DFT results

rev-vdW-DF2 run on reaction Ru(tmm)(CO)3* → Ru(CH2C(CH)CH2)(CO)3* + H* on Ru(10-15) precovered with 8.9 O per nm², 1.69 nm² cell, tmm: trimethylenemethane (remark: this method missed its lab check on clean surfaces' barriers; the layer rearranges into a higher form than its reference, and a lower one may exist; an adsorbed state may be short-lived; the layer has a lower arrangement that the search missed; the search may have missed a lower arrangement of the layer; the barrier may be too low, as DFT didn't follow the whole path) finished: barrier height from the adsorbed reactant to the transition state = 1.30 eV
optB88-vdW//rev-vdW-DF2 run on Ta(CH3)3Cl2* dissociation to Ta(CH3)2Cl2* and CH3* on the Al-terminated Al3Ta(110) surface at a precoverage of 17.2 H nm⁻², cell cross-section 1.4 nm^2 (remark: the same calculation in rev-vdW-DF2 missed its lab check on clean surfaces' barriers; the surface itself rearranges; the layer rearranges into a higher form than its reference, and a lower one may exist; the search may have missed a lower arrangement of the layer; may include a further rebuilding of the surface; only an estimate, as no saddle converged; DFT didn't follow the whole path) finished: barrier height from the adsorbed reactant to the transition state = 0.99 eV